Computed values

compound & symmetry & theory & largest spin moment on one atom [μB] & measured \\
\hline
rhombohedral praseodymium chromite & R$\bar{3}$c, No. 167 & HSE & 2.408 & PrCrO3 (orthorhombic perovskite, Pnma): ordered moment = 2.5 μB (for Cr, neutron diffraction) \\